First-principles data

reaction MoCp(CO)2(NO)* → MoCp(CO)2* + NO* on Mo(111) | r²SCAN+rVV10//rev-vdW-DF2 (remark: the same calculation in rev-vdW-DF2 missed its lab check; it probably has a faster way to split) | E_a from the adsorbed reactant 0.16 eV | transition-state energy relative to the gas-phase reactant -6.07 eV
side-chain bond scission in cyclo[C(C(CH)(CH3))CHCHC(CH3)CHCH]* to form cyclo[C(C(C)(CH3))CHCHC(CH3)CHCH]* and H* on Ru(0001) | r²SCAN+rVV10//rev-vdW-DF2 (remark: the same calculation in rev-vdW-DF2 missed its lab check) | E_a from the adsorbed reactant 0.36 eV
cyclo[CH(SiCl3)CHCHCHCH](ads) → C5H5(ads) + SiCl3(ads) over Si-terminated NbSi2 (10-12) | r²SCAN+rVV10//rev-vdW-DF2 (remark: the same calculation in rev-vdW-DF2 missed its lab check) | E_a from the adsorbed reactant 1.72 eV | transition-state energy relative to the gas-phase reactant 0.16 eV
reaction cyclo[C(CF3)CHC(CF3)OSiHO]* → SiHOC(CF3)(CHC(CF3)(O))* on Rh(111) | rev-vdW-DF2 (remark: this method missed its lab check) | E_a from the adsorbed reactant 0.49 eV
cleavage of adsorbed CCCCC into CCCC* and C* at the PtSi(011) surface terminated by Si atoms (Miller indices for b < a < c) | RPBE//rev-vdW-DF2 (remark: a much lower path may exist) | E_a from the adsorbed reactant 2.35 eV
cleavage of surface-bound SiF into fluorine and silicon adatoms on the Si-terminated (111) face of TiSi2 in the C54 structure | r²SCAN+rVV10//rev-vdW-DF2 (remark: the same calculation in rev-vdW-DF2 missed its lab check; the surface itself rearranges) | E_a from the adsorbed reactant 1.03 eV
the reaction SiCl3OCH(CH2N(CH3)2)(CH3)* → dmap* + SiCl3* on Si-terminated NiSi2(111), dmap: 1-dimethylamino-2-propoxide | rev-vdW-DF2 (remark: this method missed its lab check; a lower path, on which other bonds change too, may exist; only an estimate, as no saddle converged) | E_a from the adsorbed reactant 1.46 eV | transition-state energy relative to the gas-phase reactant 0.31 eV
the reaction SiCl2OC(CH3)(CHC(CH3)(O))* → SiClOC(CH3)(CHC(CH3)(O))* + Cl* on Si-terminated MnP-type RhSi(011) (axes b < a < c) | r²SCAN+rVV10//rev-vdW-DF2 (remark: the same calculation in rev-vdW-DF2 missed its lab check) | E_a from the adsorbed reactant 0.28 eV
the reaction CN* → C* + N* on Al/Sc-terminated Al3Sc(111) | rev-vdW-DF2 (remark: this method missed its lab check; the surface itself rearranges) | E_a from the adsorbed reactant 0.72 eV
surface reaction SiC(a) → C(a) + Si(a) on the Ir(211) facet | rev-vdW-DF2 (remark: this method missed its lab check) | E_a from the adsorbed reactant 0.39 eV
*CH2 → *CH + *H over Co(0001) | RPBE//rev-vdW-DF2 | E_a from the adsorbed reactant 0.25 eV
Ta(HBr)(NH2)Br2(ads) → Ta(NH2)Br2(ads) + HBr(ads) on ε-TaN(10-11) (N termination) | rev-vdW-DF2 (remark: this method missed its lab check; only an estimate, as no saddle converged; the top lies below the separated reactants or products) | E_a from the adsorbed reactant -0.06 eV
surface dissociation step Al(C2H5)2F* + * → Al(C2H5)2* + F* on Al/Ir-terminated IrAl(110) | r²SCAN+rVV10//rev-vdW-DF2 (remark: the same calculation in rev-vdW-DF2 missed its lab check) | E_a from the adsorbed reactant 1.36 eV | transition-state energy relative to the gas-phase reactant -1.28 eV
reaction Cu(Cp)* → Cu(cyclo[CCHCHCHCH])* + H* on Al-terminated θ-CuAl2(001) | RPBE//rev-vdW-DF2 | E_a from the adsorbed reactant 1.84 eV
dissociation of adsorbed RuCl(CO)3 into adsorbed RuCl(CO)2 and CO on the Al-terminated RuAl(100) surface | RPBE//rev-vdW-DF2 (remark: the saddle has no imaginary mode on a rigid slab) | E_a from the adsorbed reactant 0.42 eV
the reaction CH3N(CH3)CH2CN(CH)CH3* → CH3N(CH2)CH2CN(CH)CH3* + H* on Al/Co-terminated CoAl(110) | r²SCAN+rVV10//rev-vdW-DF2 (remark: the same calculation in rev-vdW-DF2 missed its lab check; the slab's lower magnetic state isn't used) | E_a from the adsorbed reactant 0.55 eV
the reaction CCCC* → 2 C2* on Al/Rh-terminated RhAl(110) | r²SCAN+rVV10//rev-vdW-DF2 (remark: the same calculation in rev-vdW-DF2 missed its lab check) | E_a from the adsorbed reactant 1.28 eV
SiFI3(a) → SiFI2(a) + I(a) on the Si-terminated (112) face of the tetragonal polymorph of WSi2 | rev-vdW-DF2 (remark: this method missed its lab check; the saddle is mainly another motion than the bond's breaking) | E_a from the adsorbed reactant 0.25 eV | transition-state energy relative to the gas-phase reactant -0.51 eV
decomposition of adsorbed CCCC to adsorbed CCC and adsorbed atomic carbon on Ni/Si-terminated NiSi(111) | rev-vdW-DF2 (remark: this method missed its lab check; the saddle has no imaginary mode on a rigid slab; the surface itself rearranges; the barrier may be too low, as DFT didn't follow the whole path; the barrier may be far too high, as the path may not begin at the reactant's lowest pose) | E_a from the adsorbed reactant 1.63 eV
*CH3C(CH2)CH3 → *CH3C(CH2)CH2 + *H over W(110) | r²SCAN+rVV10//rev-vdW-DF2 (remark: the same calculation in rev-vdW-DF2 missed its lab check) | E_a from the adsorbed reactant 0.51 eV | transition-state energy relative to the gas-phase reactant -1.51 eV
reaction ring-C6* → chain-C6* on Al-terminated γ-TiAl(110), chain-C6: a chain of bare carbon atoms, ring-C6: a ring of bare carbon atoms | RPBE//rev-vdW-DF2 (remark: the surface itself rearranges) | E_a from the adsorbed reactant 0.48 eV
surface dissociation step SiClF2* + * → SiF2* + Cl* on Co/Si-terminated CoSi(100) | optB88-vdW//rev-vdW-DF2 (remark: the same calculation in rev-vdW-DF2 missed its lab check; the top lies below the separated reactants or products) | E_a from the adsorbed reactant 0.15 eV
reaction Ti(N(CH3)2)2(HCl)(NH2)Cl* → Ti(N(CH3)2)2(NH2)Cl* + HCl* on N/Ti-terminated TiN(100) | r²SCAN+rVV10//rev-vdW-DF2 (remark: the same calculation in rev-vdW-DF2 missed its lab check; freeing the products takes more than this barrier; only an estimate, as no saddle converged; a reactant or product has no intact minimum) | E_a from the adsorbed reactant 0.21 eV
bond cleavage in CH3C(CH2)CH3* yielding CH3C(CH2)CH2* and H* on the Mo/N-terminated (001) facet of β-phase Mo2N | RPBE//rev-vdW-DF2 | E_a from the adsorbed reactant 0.54 eV | transition-state energy relative to the gas-phase reactant 0.42 eV
the reaction Al(N(CH3)2)(iPr-amd)* → Al(iPr-amd)* + N(CH3)2* on Al/Ni-terminated NiAl(110), iPr-amd: N,N'-diisopropylacetamidinate | r²SCAN+rVV10//rev-vdW-DF2 (remark: the same calculation in rev-vdW-DF2 missed its lab check; the saddle has no imaginary mode on a rigid slab; the saddle is mainly another motion than the bond's breaking) | E_a from the adsorbed reactant 1.04 eV
surface reaction CHNH(a) → CH(a) + NH(a) on ZrSi2(021) terminated by Si (cell with c < a < b) | optB88-vdW//rev-vdW-DF2 (remark: the same calculation in rev-vdW-DF2 missed its lab check) | E_a from the adsorbed reactant 0.79 eV
bond scission in SiCl3I* yielding SiCl2I* + Cl* on hexagonal MoSi2(10-11) terminated by Si atoms | rev-vdW-DF2 (remark: this method missed its lab check; the surface itself rearranges) | E_a from the adsorbed reactant 0.83 eV | transition-state energy relative to the gas-phase reactant 0.29 eV